Calculated properties

According to DFT (r2SCAN), CuPtSb in F-43m has a room-temperature resistivity of 26.8 μΩ cm. At the DFT (PBEsol) level, Hf4Zr in I4/m shows a room-temperature resistivity of 40.6 μΩ cm. According to DFT (PBEsol), Ru₅Ir in P6̄2m has a room-temperature resistivity of 7.8 μΩ cm. According to DFT (PBEsol), TaZrCN in Pmm2 (using the HfZrCN cell parameters) has a room-temperature resistivity of 27.0 μΩ cm.